First-principles data

A (0001) slab of Ru1 V2 (parent-cubic {111} orientation, thickness of about 13 Å, with replacement of the outermost vanadium by niobium) was studied in vdW-DF3-opt2, where its electronic density of states near the Fermi level (within about 0.2 eV) equals 0.835 states/eV per atom.

Within HSE12, Al5 Co2 Ni1 in I4mm, #107 is found to have an electronic density of states near the Fermi level (within about 0.2 eV) of 0.349 states/eV per atom.

Within optB88-vdW, a free-standing 2D crystal of Nb3 Se2 in I4/mmm, #139 (layer count 2) is found to have an electronic density of states near the Fermi level (within about 0.2 eV) of 0.376 states/eV per atom.

Within LDA, a (110) slab of Al4 Ni3 Ru2 Ti1 (thickness ≈ 8 Å, Pt substituted for the outermost Al) is found to have an electronic density of states near the Fermi level (within about 0.2 eV) of 0.826 states/eV per atom.

Within LDA, the (11-20) surface of NiPt in P3m1 (8.0 Å film) is found to have an electronic density of states near the Fermi level (within about 0.2 eV) of 1.879 states/eV per atom, a spin polarization around the Fermi energy of -53.68 % and a maximum spin magnetic moment on a single atom of 0.896 μB.

A (100) film of Mg2LaSnGe (about 9 Å thick, with In for the outermost Mg) was studied in HISS (remark: doubtful), where its electronic density of states near the Fermi level (within about 0.2 eV) equals 0.429 states/eV per atom.

Within rVV10+SOC, Ba1 O5 Rh1 Sr2 in Immm, #71 is found to have an electronic density of states near the Fermi level (within about 0.2 eV) of 0.485 states/eV per atom and a maximum spin magnetic moment on a single atom of 0.000 μB.

A free-standing 2D crystal of S4 Sb1 V1 in P2/m, #10 (layer count 3) was studied in r2SCAN+rVV10 (remark: doubtful), where its electronic density of states near the Fermi level (within about 0.2 eV) equals 0.335 states/eV per atom.

the Cu2 Pt1 Rh1(11-20) surface in R3m, #160 (5.3-Å-thick slab) was studied in HSE12, where its electronic density of states near the Fermi level (within about 0.2 eV) equals 0.380 states/eV per atom.

Within r²SCAN, the Nb4 Sn2 V1(10-11) surface in R-3m, #166 (8.0-Å-thick slab) is found to have an electronic density of states near the Fermi level (within about 0.2 eV) of 0.631 states/eV per atom, a spin polarization around the Fermi energy of -6.60 % and a maximum spin magnetic moment on a single atom of 2.081 μB.

Within GGA-PBEsol, the (0001) surface of Ba3CrN3 in P63/m (8.1 Å film) is found to have an electronic density of states near the Fermi level (within about 0.2 eV) of 0.432 states/eV per atom.

Within r²SCAN, the (100) surface of V2O3 in C2/m (9.9 Å film) is found to have an electronic density of states near the Fermi level (within about 0.2 eV) of 0.488 states/eV per atom.

the Cr1 Mo8 W2(001) surface in C2/m, #12 (13.4-Å-thick slab) was studied in r²SCAN, where its electronic density of states near the Fermi level (within about 0.2 eV) equals 0.745 states/eV per atom.

Within GGA-PBEsol, the (100) surface of CoNiInSb in P21 (9.7 Å film) is found to have an electronic density of states near the Fermi level (within about 0.2 eV) of 0.882 states/eV per atom.

Within GGA-PBEsol, Mg3 Sc1 Y2 in P4/mmm, #123 is found to have an electronic density of states near the Fermi level (within about 0.2 eV) of 1.272 states/eV per atom, a shear modulus (VRH average) of 22.39 GPa, a Hill-averaged Young's modulus of 57.80 GPa, a second-order elastic constant C11 of 56.51 GPa, a second-order elastic constant C12 of 40.21 GPa and a second-order elastic constant C13 of 40.81 GPa.

Within HSE, the In7 Mg2(10-11) surface in P-31m, #162 (8.4-Å-thick slab) (remark: doubtful) is found to have an electronic density of states near the Fermi level (within about 0.2 eV) of 0.350 states/eV per atom.

Within vdW-DF2, a free-standing 2D crystal of Ru1 S1 in P4/nmm, #129 (layer count 2) is found to have an electronic density of states near the Fermi level (within about 0.2 eV) of 0.332 states/eV per atom.

Within r²SCAN, a (11-20) slab of Fe1 O2 Pt1 (thickness: approx. 8 Å, indexing: ordered cell, substitution: Co for outermost Fe) (remark: doubtful: the cells may be in different spin or electronic states, so their differences needn't come from the stated change) is found to have an electronic density of states near the Fermi level (within about 0.2 eV) of 0.550 states/eV per atom and a spin polarization around the Fermi energy of 21.00 %.

the Ge4 Ru2 Y3(010) surface in C2/m, #12 (8.6-Å-thick slab) was studied in vdW-DF, where its electronic density of states near the Fermi level (within about 0.2 eV) equals 0.678 states/eV per atom.

the Au1 Ca2 Pt1(100) surface in P21/m, #11 (10.8-Å-thick slab) was studied in r²SCAN (remark: doubtful), where its electronic density of states near the Fermi level (within about 0.2 eV) equals 0.357 states/eV per atom.

the Ag4 Sb1 Sn1(110) surface in P4/mmm, #123 (7.8-Å-thick slab) was studied in GGA-PBEsol, where its electronic density of states near the Fermi level (within about 0.2 eV) equals 0.421 states/eV per atom.

Within WC, the (101) facet of tetra-auricupride (AuCu) (15.5-Å-thick slab) (remark: doubtful) is found to have an electronic density of states near the Fermi level (within about 0.2 eV) of 0.291 states/eV per atom.

The (110) surface of Ti3MoGa2 in P4/mmm (6.8 Å film) was studied in r2SCAN+SOC, where its electronic density of states near the Fermi level (within about 0.2 eV) equals 1.058 states/eV per atom.

Within GAM, the Ca1 Co1 Ge2 Mn1(100) surface in I-4m2, #119 (5.9-Å-thick slab) is found to have an electronic density of states near the Fermi level (within about 0.2 eV) of 0.750 states/eV per atom and a maximum spin magnetic moment on a single atom of 3.505 μB.

Within r2SCAN+rVV10, a free-standing 2D crystal of Mn1 Pd1 Te2 in R3m, #160 (layer count 3) is found to have an electronic density of states near the Fermi level (within about 0.2 eV) of 0.441 states/eV per atom, a spin polarization around the Fermi energy of 27.52 % and a maximum spin magnetic moment on a single atom of 4.118 μB.

AgSnBi in I4mm was studied in r²SCAN, where its electronic density of states near the Fermi level (within about 0.2 eV) equals 0.408 states/eV per atom and its mean Fermi velocity ⟨vF⟩ equals 9.035 10⁵ m/s.

The (10-11) surface of Tl2CrF6 in P-3m1 (10.4 Å film) was studied in GGA-PBEsol, where its electronic density of states near the Fermi level (within about 0.2 eV) equals 0.797 states/eV per atom, its spin polarization around the Fermi energy equals 100 % and its maximum spin magnetic moment on a single atom equals 1.817 μB.

the Ag2 Au1 Sr1(11-20) surface in R3m, #160 (9.3-Å-thick slab) was studied in r²SCAN, where its electronic density of states near the Fermi level (within about 0.2 eV) equals 0.367 states/eV per atom.

The (11-20) surface of SnGe8C in R3m (5.9 Å film) was studied in r²SCAN, where its electronic density of states near the Fermi level (within about 0.2 eV) equals 0.232 states/eV per atom.

CoAgAl2 in P-3m1 was studied in HSE, where its electronic density of states near the Fermi level (within about 0.2 eV) equals 0.206 states/eV per atom, its spin polarization around the Fermi energy equals -21.86 % and its maximum spin magnetic moment on a single atom equals 1.587 μB.

Co4 Pd3 in Immm, #71 was studied in LDA, where its electronic density of states near the Fermi level (within about 0.2 eV) equals 1.019 states/eV per atom, its spin polarization around the Fermi energy equals -61.82 % and its maximum spin magnetic moment on a single atom equals 1.779 μB.

the Au1 Pt5 V4(110) surface in P4/mmm, #123 (5.7-Å-thick slab) was studied in GGA-PBEsol, where its electronic density of states near the Fermi level (within about 0.2 eV) equals 0.970 states/eV per atom.